{"formula": "silanol-terminated SiO2 (α-cristobalite, (101) face) with 4.9 single ≡Si–OH sites per nm²", "case": "C atom (in C8H12HfNO2; bonded to H, 2 C and Hf; one of 5 alike) of the adsorbed product of the step O-Hf(C5H5)(NMe2)2* + HCOOH → O-Hf(C5H5)(NMe2)(O2CH)* + HNMe2 (earlier: HfCp(NMe2)3 binds at O-H and loses NMe2 as HNMe2), coverage 0.61 × 10¹⁴ cm⁻²", "xc": "HSE06 ΔSCF on r²SCAN+rVV10 geometries", "remark": "its lab check passed, but had no case like this; the product may have lower forms", "C 1s core ionization energy (relative to the vacuum level of the surface with no adsorbate, calibrated using one experimental peak) [eV]": 290.42}